AlAs, thin film exposing the (001) face, approximately 8 Å thick by optB88-vdW → D(E) averaged from about 0.2 eV below to about 0.2 eV above E_F 0.556 states/eV per atom